Calculated properties

Calculations on the (100) surface of Sr2BeSi2O7 (P-421m) with DFT (r2SCAN) yield a surface energy per unit area of 1.2 J/m^2.
Calculations on the (011) surface of BaNd2NiO5 (Immm) with DFT (r2SCAN) yield a surface energy per unit area of 1.0 J/m^2.